Computed values

formula	space group	method	remark	mixing energy relative to AgAlS2 and AuAlS2 in the I-42d structure [meV per atom]
AgAuAl2S4	I-4, no. 82	PBEsol	doubtful: the cell and its end members may not have kept one structure	-0.622